Compound  Space group  System  Functional  Remark  Defect formation energy [eV]
iron carbide  P6_322, hexagonal  neutral C_i, C-rich case, periodic cell with 24 atoms  r²SCAN  doubtful: the cell's symmetry or starting geometry may have kept it from a lower structure  2.00
PbCdS2  P1, triclinic  neutral S_Pb (site 3 of 3), 24-site supercell, all Δμ = 0 relative to the elemental phases  optB88-vdW  doubtful: it includes the strain energy of another functional's geometry  2.04
Ti5Ta3C4  R3m  neutral Ti vacancy (site 3 of 3), 24-atom cell, from the pure elements  SevenNet-0 (machine-learned potential)  -  4.32
BeCu2Cl4  I-42m  neutral Cu vacancy, 35-atom cell, from the pure elements  PBEsol+D3(BJ)  doubtful: it includes the strain energy of another functional's geometry  -0.26